At the DFT-LDA level, CsRbNa₂Ti₂O₆ (Amm2) shows a mean electron effective mass of 1.38 m_e.